Relaxed structures from a DFT study of the ligand transfer F* + SiCl2(CH3)2 → Cl* + SiFCl(CH3)2, which hands Cl to a top Zr atom (originally bonded to 6 F) on β-ZrF4(100)

They can include metastable forms and reference structures, such as a clean host or a free molecule. Learned potentials proposed many of the starting structures, and made any amorphous part.

A slab (C2Cl2F128H6SiZr32), relaxed in r2SCAN+rVV10 with the first 54 atoms held:
171
Lattice="12.5928 0 0 3.1541 12.1914 0 0 0 32.5" pbc="T T F"
F 8.293 0.229 6.013
F 3.203 1.425 6
F 3.574 6.325 6.014
F 11.076 7.521 6
F 10.513 4.226 6.604
F 6.764 6.041 6.618
F 5.794 10.322 6.604
F 14.638 12.137 6.618
F 1.495 4.386 6.896
F 9.369 10.482 6.896
F 5.878 0.895 7.079
F 13.751 6.991 7.079
F 4.005 3.724 7.285
F 11.879 9.819 7.285
Zr 4.113 1.719 7.613
Zr 2.83 5.574 7.57
Zr 11.987 7.815 7.613
Zr 10.704 11.67 7.57
F 10.845 2.102 8.087
F 6.126 8.197 8.088
F 8.74 5.354 8.188
F 4.021 11.45 8.188
F 11.486 5.972 8.32
F 6.767 12.068 8.32
F 4.787 5.819 8.4
F 12.66 11.915 8.4
Zr 11.532 0.152 8.48
Zr 10.416 4.125 8.471
Zr 6.812 6.248 8.48
Zr 5.697 10.221 8.471
F 7.436 0.999 9.049
F 2.662 2.151 9
F 2.717 7.094 9.049
F 10.536 8.247 9.001
F 0.376 1.393 9.327
F 5.309 2.244 9.284
F 8.855 3.015 9.265
F 12.305 3.808 9.312
F 6.688 4.335 9.289
F 8.249 7.488 9.327
F 13.182 8.34 9.285
F 4.135 9.111 9.265
F 7.586 9.904 9.312
F 14.561 10.431 9.289
F 2.225 4.56 9.396
F 10.1 10.656 9.396
F 10.72 0.757 10.428
Zr 7.088 2.545 10.386
Zr 1.327 2.974 10.4
F 10.132 5.055 10.414
F 6.001 6.853 10.428
Zr 2.369 8.641 10.386
Zr 9.201 9.069 10.4
F 5.413 11.15 10.414
F 6.208 0.96 11.45
F 14.084 7.045 11.435
F 9.704 7.285 11.448
F 1.833 1.195 11.45
F 8.641 1.644 11.489
F 3.093 3.348 11.498
F 8.029 4.054 11.461
F 13.399 4.64 11.547
F 3.921 7.739 11.485
F 10.965 9.43 11.489
F 3.311 10.153 11.459
F 8.662 10.743 11.532
F 12.281 2.462 11.567
F 5.621 3.475 11.557
F 7.562 8.556 11.562
F 13.5 9.572 11.556
Zr 9.381 5.389 12.344
Zr 4.661 11.489 12.346
F 12.211 0.1 12.364
Zr 10.608 1.463 12.368
F 10.289 3.484 12.393
F 7.493 6.193 12.365
Zr 5.885 7.562 12.367
F 5.573 9.587 12.385
F 12.963 11.781 12.742
F 5.093 5.683 12.756
F 11.39 5.68 12.772
F 6.665 11.785 12.779
F 12.473 7.883 13.138
F 10.56 11.267 13.101
F 4.611 1.788 13.174
Zr 4.301 3.815 13.176
F 2.694 5.186 13.153
Zr 13.404 5.995 13.155
Zr 12.173 9.914 13.169
Zr 8.679 12.076 13.157
F 1.494 0.659 13.974
F 6.911 1.23 13.99
F 9.292 1.777 13.977
F 2.651 2.849 14.036
F 13.073 4.056 14.048
F 8.615 4.33 14.024
F 9.386 6.749 13.96
F 2.18 7.382 13.954
F 4.573 7.89 13.968
F 8.371 10.135 14.026
F 3.894 10.432 14.016
F 11.802 1.856 14.097
F 6.235 3.638 14.064
F 7.088 7.964 14.071
F 10.543 8.933 14.052
F 14.077 9.759 14.082
F 4.862 0.169 15.102
Zr 0.972 2.325 15.146
Zr 7.817 2.71 15.118
F 4.189 4.593 15.118
F 12.753 6.307 15.095
Zr 8.853 8.399 15.13
Zr 3.096 8.833 15.128
F 12.007 10.726 15.09
F 9.612 3.18 16.081
F 4.879 9.244 16.104
F 2.64 1.49 16.206
F 6.042 2.201 16.195
F 8.071 6.753 16.191
F 3.503 7.025 16.176
F 10.473 7.552 16.233
F 13.942 8.317 16.232
F 0.285 0.684 16.299
F 8.247 0.962 16.25
F 1.899 3.914 16.251
F 9.747 9.995 16.254
F 12.189 3.045 16.495
F 7.404 4.201 16.539
F 7.444 9.136 16.457
F 2.682 10.368 16.488
Zr 4.491 1.103 17.042
Zr 3.359 5.142 17.048
Zr 12.373 7.214 17.044
Zr 11.222 11.221 17.049
F 11.474 5.349 17.094
F 6.724 11.451 17.147
F 5.417 5.711 17.193
F 13.281 11.649 17.159
F 11.949 9.274 17.35
F 4.11 3.204 17.379
F 14.096 6.062 17.438
F 9.361 12.159 17.434
Zr 10.638 3.573 17.909
Zr 7.332 5.737 17.907
Zr 5.993 9.566 17.93
Zr 15.184 11.866 17.931
F 11.128 1.504 18.181
F 9.29 5.325 18.206
F 4.473 11.025 18.164
F 7.054 7.65 18.449
F 4.595 8.437 18.589
F 9.014 2.881 18.664
F 4.243 1.11 18.919
F 3.487 5.243 18.921
F 12.156 7.176 18.91
F 11.318 11.311 18.921
F 0.743 1.024 19.223
F 11.751 3.903 19.409
F 6.825 4.949 19.535
F 6.866 10.125 19.515
Cl 14.505 10.686 19.832
H 2.982 2.89 20.126
H 1.434 3.772 20.225
C 2.054 3.005 20.69
Si 1.166 1.412 20.806
H 6.167 12.014 20.876
H 4.647 11.242 21.372
C 5.242 12.154 21.438
Cl 11.961 1.608 21.745
H 2.315 3.354 21.692
H 2.343 0.124 22.487

A slab (C2Cl2F128H6SiZr32), relaxed in r2SCAN+rVV10 with the first 54 atoms held:
171
Lattice="12.5928 0 0 3.1541 12.1914 0 0 0 32.5" pbc="T T F"
F 8.293 0.229 6.013
F 3.203 1.425 6
F 3.574 6.325 6.014
F 11.076 7.521 6
F 10.513 4.226 6.604
F 6.764 6.041 6.618
F 5.794 10.322 6.604
F 14.638 12.137 6.618
F 1.495 4.386 6.896
F 9.369 10.482 6.896
F 5.878 0.895 7.079
F 13.751 6.991 7.079
F 4.005 3.724 7.285
F 11.879 9.819 7.285
Zr 4.113 1.719 7.613
Zr 2.83 5.574 7.57
Zr 11.987 7.815 7.613
Zr 10.704 11.67 7.57
F 10.845 2.102 8.087
F 6.126 8.197 8.088
F 8.74 5.354 8.188
F 4.021 11.45 8.188
F 11.486 5.972 8.32
F 6.767 12.068 8.32
F 4.787 5.819 8.4
F 12.66 11.915 8.4
Zr 11.532 0.152 8.48
Zr 10.416 4.125 8.471
Zr 6.812 6.248 8.48
Zr 5.697 10.221 8.471
F 7.436 0.999 9.049
F 2.662 2.151 9
F 2.717 7.094 9.049
F 10.536 8.247 9.001
F 0.376 1.393 9.327
F 5.309 2.244 9.284
F 8.855 3.015 9.265
F 12.305 3.808 9.312
F 6.688 4.335 9.289
F 8.249 7.488 9.327
F 13.182 8.34 9.285
F 4.135 9.111 9.265
F 7.586 9.904 9.312
F 14.561 10.431 9.289
F 2.225 4.56 9.396
F 10.1 10.656 9.396
F 10.72 0.757 10.428
Zr 7.088 2.545 10.386
Zr 1.327 2.974 10.4
F 10.132 5.055 10.414
F 6.001 6.853 10.428
Zr 2.369 8.641 10.386
Zr 9.201 9.069 10.4
F 5.413 11.15 10.414
F 6.206 0.959 11.448
F 14.085 7.045 11.437
F 9.704 7.285 11.447
F 1.833 1.195 11.451
F 8.641 1.644 11.489
F 3.095 3.347 11.495
F 8.029 4.053 11.461
F 13.399 4.639 11.548
F 3.921 7.74 11.485
F 10.964 9.43 11.49
F 3.311 10.153 11.459
F 8.661 10.743 11.531
F 12.281 2.461 11.567
F 5.621 3.475 11.557
F 7.562 8.555 11.562
F 13.5 9.572 11.555
Zr 9.382 5.39 12.343
Zr 4.661 11.488 12.346
F 12.211 0.099 12.366
Zr 10.608 1.463 12.368
F 10.29 3.484 12.391
F 7.494 6.192 12.365
Zr 5.886 7.562 12.367
F 5.573 9.587 12.385
F 12.963 11.781 12.741
F 5.093 5.683 12.753
F 11.39 5.68 12.773
F 6.664 11.785 12.779
F 2.693 5.187 13.148
F 12.474 7.883 13.135
F 10.559 11.265 13.102
F 4.61 1.789 13.176
Zr 4.3 3.816 13.174
Zr 13.404 5.995 13.157
Zr 12.173 9.913 13.169
Zr 8.679 12.075 13.156
F 1.493 0.658 13.976
F 6.914 1.234 13.981
F 9.295 1.778 13.977
F 2.647 2.851 14.03
F 8.617 4.331 14.024
F 9.386 6.75 13.96
F 2.178 7.377 13.964
F 4.572 7.888 13.967
F 8.372 10.13 14.024
F 3.897 10.431 14.017
F 11.804 1.858 14.097
F 6.235 3.643 14.061
F 13.071 4.06 14.052
F 7.086 7.963 14.072
F 10.548 8.93 14.058
F 14.079 9.756 14.083
F 4.87 0.165 15.098
Zr 0.973 2.325 15.145
Zr 7.814 2.711 15.113
F 4.185 4.594 15.115
F 12.744 6.311 15.098
Zr 8.851 8.4 15.134
Zr 3.102 8.831 15.131
F 12.008 10.728 15.088
F 9.613 3.18 16.08
F 4.88 9.237 16.109
F 8.25 0.966 16.247
F 2.64 1.494 16.203
F 6.042 2.202 16.187
F 1.895 3.915 16.25
F 8.07 6.751 16.189
F 3.505 7.024 16.18
F 10.473 7.546 16.24
F 13.945 8.321 16.238
F 0.284 0.689 16.303
F 9.749 9.993 16.254
F 12.187 3.047 16.496
F 7.405 4.2 16.535
F 7.444 9.136 16.462
F 2.689 10.369 16.488
Zr 4.494 1.106 17.042
Zr 3.357 5.14 17.049
Zr 12.376 7.222 17.046
Zr 11.223 11.225 17.046
F 11.489 5.348 17.12
F 6.722 11.46 17.142
F 13.284 11.643 17.145
F 5.414 5.703 17.197
F 4.11 3.207 17.373
F 14.096 6.065 17.436
F 11.948 9.277 17.352
F 9.366 12.159 17.424
Zr 10.634 3.574 17.899
Zr 7.328 5.735 17.905
Zr 5.998 9.582 17.943
Zr 15.181 11.864 17.929
F 11.108 1.5 18.167
F 9.292 5.323 18.197
F 4.475 11.046 18.161
F 7.041 7.641 18.446
F 4.595 8.466 18.612
F 9.016 2.885 18.67
F 4.28 1.122 18.915
F 3.476 5.235 18.923
F 12.166 7.185 18.914
F 11.331 11.329 18.916
F 0.679 1.021 19.269
F 11.73 3.848 19.434
F 6.839 4.939 19.534
F 6.934 10.11 19.494
Cl 14.485 10.681 19.825
H 2.983 2.773 20.121
H 1.504 3.763 20.24
C 2.079 2.958 20.702
Si 1.063 1.445 20.853
H 11.399 2.284 21.281
Cl 5.306 12.048 21.501
H 2.388 3.296 21.694
H 11.569 0.602 21.836
C 12.067 1.568 21.762
H 12.268 1.924 22.775
